## monoclinic hafnium dioxide, Cu–S defect pair (Cu_i–S_O)
HSE06 results
remark: a level of S_O–Cu_i may be missing; shallow levels aren't counted
min. stable charge state: -1 e